First-principles data

LaAl₂Si₂ in P3̄m1 by r2SCAN -> volume 21.8 Å³ per atom
InAsO₄ in Cmcm by HSE06 -> calculated least direct gap 3.72 eV